Computed values

Q: What does LAK on r2SCAN geometries give for a Ga atom (bonded to 5 O; 3.72 Å from the defect) at an O vacancy holding two H (charge +2; as one H on metal and a hydroxyl; the missing O was bonded to 1 In and 2 Ga; nearest metals Ga at 1.8 Å, In at 2.1 Å, Ga at 2.2 Å, In at 3.3 Å and Ga at 3.6 Å) in amorphous In-Ga oxide (In:Ga = 1:2) (remark: such values missed their lab check; a learned potential made the glass; the structure isn't a minimum in HSE06)?
A: The ⁷¹Ga quadrupole coupling constant (C_Q) is 11.0 MHz.

Q: What does optB88-vdW on rev-vdW-DF2 geometries give for an ordered monolayer of the carboxylic acid C5H10O2 (R-COOH → RCOO* + ½ H2, R = butyl) on bare Ru(0001) (4.54 molecules per nm², 2 per cell) (remark: not checked against measurements; noisy by about 0.05 eV)?
A: The surface work function prior to functionalisation is 5.32 eV.

Q: What does r2SCAN + T-matrix and Boltzmann transport give for Y_C in 3C-SiC (F-43m, No. 216) (charge state +3, off-center Y, free-carrier scattering neglected, defect concentration 1×10²⁰ cm⁻³) (remark: this method missed its lab check on dopants that give free carriers; may not be converged in the phonon mesh)?
A: The lattice thermal conductivity at room temperature with defect scattering from the mass difference only is 218 W/(m K).

Task: estimate the RPBE//rev-vdW-DF2 result for the dissociation of adsorbed CH3CH(CH3)CH3 into adsorbed CH3CH(CH2)CH3 and H on the Al/Ir-terminated IrAl(110) surface.
Answer: transition-state energy relative to the gas-phase reactant 1.07 eV

Task: estimate the r2SCAN+rVV10 result for the reaction Si-Si + NH3 → Si-NH2 + H-Si of one molecule with one Si-Si bond in hydrogenated amorphous silicon, with 10% H (modelled as H12Si108) (at one 2.49 Å bond picked for a low transition state, with the attacked Si bonded to 4 Si, and the leaving Si to 4 Si at angles of 82°, 111° and 132° to the bond) (remark: a learned potential made the glass; some cells of the glass have a lower form).
Answer: zero-point energy correction to the pre-reaction complex energy (relative to the free gas and the empty glass) 0.06 eV and change in zero-point energy on reaction (from the free molecule and the empty glass) -0.02 eV

Q: What does HISS give for the Sn_Hf–V_O center in monoclinic HfO2 (P21/c, No. 14) (3-fold Hf-coordinated O site, mean distance 2.08 Å, total magnetic moment 1 μB for q = +1 and 0 μB for q = 0) (remark: one charge is never the lowest (negative U); such barriers missed their lab check, and real ones can be far lower)?
A: The classical electron capture barrier at charge +1 from the configuration coordinate diagram is 0.72 eV and the activation barrier for capture of an electron at charge +1, Marcus model is 0.48 eV.

Task: estimate the HSE06 result for Au on Y's site in cubic Y2O3 (Ia-3) (on the 24d site with 6 O neighbours at a mean 2.28 Å, with the pure elements as reservoirs) (remark: a hybrid suits this metal reservoir poorly; not checked against measurements).
Answer: formation energy ΔE_f with the Fermi level at the center of the bandgap 10.30 eV, favoured charge state with the Fermi energy at the middle of the band gap -2 e, E_form at the VBM (q = +2) 8.40 eV, E_form at the VBM (q = +1) 9.40 eV, E_form at the VBM (q = 0) 10.44 eV and E_form at the VBM (q = -2) 15.95 eV

Q: What does PBEsol on HSE06 geometries give for Ti_Sn in rutile SnO2 (charge +1, spin 1/2, about C2v symmetry, nucleus: Ti with 6 O at 1.85 to 2.21 Å, part of the defect, 2.21 Å from the atom with the most spin)?
A: The site spin magnetisation (Voronoi-cell integration) is -0.017 electrons.

Task: estimate the HSE06 on r2SCAN+rVV10 geometries result for the 180° domain wall on (010) in polar orthorhombic (Pca21) ZrO2 (with the tetragonal pattern reversed and the polar layers in register, which is locally Pbca, strained across the polar axis by +3% along a and 0% along b) (remark: not checked against measurements).
Answer: wall energy 61.9 mJ/m² and wall-migration energy barrier for a single step of the entire wall, with O moving across the cation plane 240.6 mJ/m²

Q: What does rev-vdW-DF2 give for CH3CN* → CH2CN* + H* on Ni(111) (remark: this method missed its lab check)?
A: The forward barrier E_a,fwd, referenced to the adsorbed reactant is 0.94 eV and the transition-state energy relative to the gas-phase reactant is -0.65 eV.

Task: estimate the r2SCAN result for ZnO (P63mc, No. 186) (WZ, (0001)[1-100] shear loading, other σ_ij = 0).
Answer: lowest phonon frequency at 31.5% shear strain (small-supercell wavevectors, translational modes excluded, negative if imaginary) 1.21 THz

Task: estimate the transition-state theory on ωB97M-V//r2SCAN+rVV10 result for tetrakis(dimethylamido)titanium adsorbed on amorphous Si3N4, surface groups: 4.3 NH2/nm² + 4.3 NH/nm² (simulation cell cross-section 1.16 nm²) (remark: not checked against measurements; one patch of a glass that a learned potential made; the slab has a lower form).
Answer: k_B T² d ln k_des/dT for molecular desorption at 250 °C 0.90 eV, decadic logarithm of the molecular desorption rate constant in s⁻¹ at 150 °C 7.7, decadic logarithm of the molecular desorption rate constant in s⁻¹ at 250 °C 9.7, decadic logarithm of the molecular desorption rate constant in s⁻¹ at 350 °C 11.1 and decadic logarithm of the molecular desorption rate constant in s⁻¹ at 450 °C 12.1

Task: estimate the r2SCAN result for an ordered alloy with Si on 1 of 2 Ge sites in Ge (Fd-3m, No. 227) (F-43m GeSi cell, zero net charge, [111] tensile loading, transverse and shear stresses relaxed).
Answer: transverse strain ε_[1-10] under an applied tensile strain of 1% -0.1 %, transverse strain ε_[1-10] under an applied tensile strain of 2.5% -0.3 %, transverse strain ε_[1-10] under an applied tensile strain of 5% -0.6 %, transverse strain ε_[1-10] under an applied tensile strain of 7.5% -0.8 %, transverse strain ε_[1-10] under an applied tensile strain of 10% -1.0 % and transverse strain ε_[1-10] under an applied tensile strain of 12.5% -1.1 %

Q: What does r2SCAN give for amorphous indium gallium oxide (In:Ga = 3:1 in atomic ratio) with interstitial hydrogen (-1 charge state, OH with O bonded to In×2 (2.15/2.20 Å), d(H···O) = 1.59 Å to the next O) (remark: a learned potential made the glass; this method's wavenumbers just missed their lab check)?
A: The harmonic ν(O-H) is 2520 1/cm, the bond length d(O-H) is 1.028 Å and the H Bader charge is 0.62 e.

Task: estimate the RPBE result for substitutional P on the Ni site at the NiAl(110)/Ru(0001) coincidence interface (areal solute density 1/0.93 nm⁻², commensurate 8:15 surface cells, θ = 30°, ε(Ru) = -0.2%, -2.2%) (remark: the same calculation in r2SCAN missed its lab check; an idealized interface, with no sites tried inside the Ru; the conductor would break within itself first).
Answer: Rice-Wang change in work of separation per solute atom, solute on the Ru fracture surface (negative if embrittling) -0.84 eV

Task: estimate the transition-state theory on rev-vdW-DF2//r2SCAN+rVV10 result for the reaction SiH2Cl2(g) → SiHCl2* + H* (dissociative adsorption) at two bonded surface atoms (bare Si and bare Si) on H-terminated Si(110) except at the reaction site (periodic surface cell, 1.25 nm²) (remark: r2SCAN+rVV10 missed its lab check on barriers).
Answer: log₁₀ of the rate of crossing the barrier from the gas, per free site, in s⁻¹, at p = 1 Torr and T = 400 °C 0.7, log₁₀ of the rate of crossing the barrier from the gas, per free site, in s⁻¹, at p = 1 Torr and T = 600 °C 0.8, log₁₀ of the rate of crossing the barrier from the gas, per free site, in s⁻¹, at p = 1 Torr and T = 800 °C 0.9, log₁₀ of the rate of crossing the barrier from the gas, per free site, in s⁻¹, at p = 1 Torr and T = 1000 °C 1.0, log10 of the rate coefficient in s⁻¹ for crossing the barrier out of the adsorbed state at 400 °C 9.1 and log10 of the rate coefficient in s⁻¹ for crossing the barrier out of the adsorbed state at 600 °C 9.7

Q: What does transition-state theory on r2SCAN+rVV10 give for the reaction [C4H10O3P]H* + HfCp2Me2 → [C4H10O3P]Hf(C5H5)2Me* + CH4 (HfCp2Me2 = bis(cyclopentadienyl)dimethylhafnium) at a full inhibitor layer of butylphosphonic acid (bound by BuPO3H2 → PC4H10O3* + ½ H2; 5.4 per nm²) on clean tungsten (110) surface (A = 1.48 nm², P = 10 Pa) (remark: not checked against measurements; from a constrained structure, not a true saddle; with estimated vibrations)?
A: The Arrhenius activation energy at 250 °C, relative to the adsorbed state is 4.64 eV, the base-10 logarithm of the Arrhenius A factor for reaction from the adsorbed precursor state in s⁻¹ at 250 °C is 10.0, the log k (base 10, k in s⁻¹) for the surface reaction from the adsorbed state at 250 °C is -34.7 and the log10 of the reaction probability per surface collision at 250 °C is -47.8.

Q: What does HSE06 give for KC8 (Fddd, No. 70) (r2SCAN-relaxed structure, a < b < c)?
A: The ρλ along the a axis at constant λ is 14.1 ×10⁻¹⁶ Ω m², the b-axis ρ₀λ figure of merit in the constant-mean-free-path approximation is 14.0 ×10⁻¹⁶ Ω m², the resistivity–mean free path product for transport along c, constant-λ approximation is 209 ×10⁻¹⁶ Ω m² and the ρ_0λ from the directionally averaged conductivity in the constant-mean-free-path approximation is 20.4 ×10⁻¹⁶ Ω m².

Task: estimate the harmonic transition-state theory on r2SCAN+rVV10//rev-vdW-DF2 result for the reaction TiCpCl3* + AlH(CH3)2* → TiCpCl2* + AlH(CH3)2Cl* on Al-terminated γ-TiAl(110) (remark: the same calculation in rev-vdW-DF2 missed its lab check on barriers; a bond is so stretched that an adsorbate may be little more than its pieces; the energy of spin polarization is rev-vdW-DF2's; DFT didn't follow the whole path; the slab's lower magnetic state isn't used).
Answer: log₁₀(k_−1/s⁻¹), reverse step, per site with θ = 1 for each reacting adsorbate, T = 300 °C -0.4

Q: What does r2SCAN give for a free-standing 1.1 nm thick (111) film of Rh (Fm-3m) (5 atomic layers, with 8 Cl atoms/nm² adsorbed in an ordered layer on the top face)?
A: The DOS at E_F per conductor atom is 1.45 states/(eV atom).

Q: What does scalar-relativistic PBE0 give for a pair of neutral Ba and Lu atoms in vacuum (lowest state found, referenced to the free atoms) (remark: not checked against measurements)?
A: The interaction energy at a separation of 1.5 Å is 42.14 eV, the interaction energy at a separation of 1.6 Å is 29.21 eV, the interaction energy at a separation of 1.8 Å is 14.03 eV, the interaction energy at a separation of 2 Å is 6.715 eV, the interaction energy at a separation of 2.2 Å is 3.006 eV and the interaction energy at a separation of 2.4 Å is 1.114 eV.

Q: What does harmonic transition-state theory on r2SCAN+rVV10//rev-vdW-DF2 give for the reaction SiCl2F* → SiCl2* + F* on Si-terminated Mo5Si3(110) (remark: the same calculation in rev-vdW-DF2 missed its lab check on barriers)?
A: The log10(k_f/s⁻¹) at 200 °C is 6.7, the log10(k_f/s⁻¹) at 300 °C is 7.7, the log10(k_f/s⁻¹) at 400 °C is 8.5 and the log₁₀(k_−1/s⁻¹), reverse step, per site with θ = 1 for each reacting adsorbate, T = 300 °C is 7.2.

Q: What does r2SCAN+rVV10 give for the reaction [C4H9S]* + MoO2Cl2 → Cl* + [C4H9S]MoO2Cl at a full inhibitor layer of butanethiol (bound by BuSH + OH* → C4H9S* + H2O; 3.1 per nm²), less one molecule per cell, on amorphous Ta2O5 with 4.7 OH per nm² (1.27 nm² cell) (remark: one patch of a glass that a learned potential made; the slab has a lower form)?
A: The TS bond length of the reacting Mo–S pair is 2.62 Å, the TS bond length of the reacting Cl–Ta pair is 3.71 Å, the TS bond length of the reacting Mo–Cl pair is 2.36 Å and the TS bond length of the reacting S–Ta pair is 2.48 Å.

Q: What does PBEsol + Boltzmann transport with a constant mean free path give for Ni4Au2Si7 (C2/m, No. 12) (r²SCAN geometry, b < c < a setting) (remark: the same calculation in r2SCAN missed its lab check; so anisotropic that a polycrystal's value can lie far from the mean)?
A: The 295 K Hall concentration (unsigned, from the mean Hall coefficient) is 0.865 ×10²² cm⁻³ and the Hall-effect mobility at 295 K per nm of carrier mean free path is 2.97 cm²/Vs.

Q: What does r2SCAN+rVV10 give for the reaction La* + 3 F* + 2 H(Me2amd)(g) → La vacancy + LaF(Me2amd)2(g) + 2 HF(g) (Me2amd = N,N'-dimethylacetamidinate) at a top La atom (originally bonded to 9 F) on LaF3(0001) slab (1.33 nm^2 surface supercell) (remark: this method missed its lab check on which materials etch)?
A: The overall reaction energy, normalised to the number of atoms removed is 7.32 eV.

Q: What does rev-vdW-DF2//r2SCAN+rVV10 give for the reaction 1/2 H2(g) → H(surface) on initially bare RuAl(110), after adsorbing 12.0 H per nm² (1.00 nm² cell) (remark: r2SCAN+rVV10 missed its lab check; r2SCAN+rVV10's magnetism here may be an artefact)?
A: The average ΔE of reaction over the coverage range from zero to the present coverage is -0.59 eV and the mean reaction energy between 8.0 nm⁻² and this coverage is -0.35 eV.

Task: estimate the HSE06+D3(BJ)//r2SCAN+rVV10 result for one adsorbed Ir atom on the bare (100) surface of MgO (not reacted with the substrate) (remark: the same calculation in r2SCAN+rVV10 missed its lab check).
Answer: binding energy relative to the free atom (positive = bound) 2.06 eV

Q: What does PBE0-D3(BJ) give for the gas-phase reaction RuF5 + H2 → RuHF4 + HF (remark: not checked against measurements)?
A: The ΔrH(298 K) is -90.9 kJ mol⁻¹ and the reaction entropy change at 298 K, 1 bar is 25 J/(mol K).

Task: estimate the HSE06 on r2SCAN+rVV10 geometries result for ZrO2 + 3.12 at.% Ba (cation basis), orthorhombic Pbca, antipolar, with 1.56% of O sites empty to balance the dopant charge (epitaxially strained to the (111) plane of the polar phase at +3% biaxial strain, in its own lowest-energy orientation, single Zr31BaO63 SQS) (remark: not checked against measurements).
Answer: theoretical electronic band gap (counting any defect levels) 5.2 eV

Q: What does PBEsol give for KTaO3 crystallized in a perovskite lattice ((001) film at +1% biaxial strain, space group Amm2, pseudocubic axes a ≤ b, single domain at 0 K and fixed strain) (remark: the same calculation in r2SCAN+rVV10 missed its lab check; the cell is polar, so this may be a frozen ferroelectric's response; the soft mode is very sensitive to the pseudopotentials)?
A: The lowest eigenvalue of ε(0) is 82.4, the intermediate principal component of the diagonalized static dielectric tensor is 93.5 and the largest eigenvalue of the static dielectric tensor is 115.

Q: What does HSE06 on r2SCAN geometries give for an O atom (bonded to 4 In; 3.89 Å from the defect) at an O vacancy holding one H (charge +1; as H on metal; the missing O was bonded to 3 In and 1 Ga; nearest metals In at 2.0 Å, Ga at 2.0 Å, In at 2.7 Å, In at 3.3 Å and Ga at 3.6 Å) in amorphous In-Ga-Zn oxide (In:Ga:Zn = 2:1:1) (remark: such values missed their lab check; a learned potential made the glass)?
A: The C_Q(¹⁷O) is 1.73 MHz.

Task: estimate the r2SCAN result for Mn on Ir's site at the coherent twin boundary on (111) in Ir (Fm-3m, No. 225).
Answer: Q_Bader(Mn), site nearest the fault plane 1.00 e, d_NN(Mn), site closest to fault plane 2.713 Å, Bader charge of Mn far from the fault 1.01 e, nearest-neighbor distance of Mn far from the fault 2.706 Å and V_rel (far from the fault) -0.9 Å³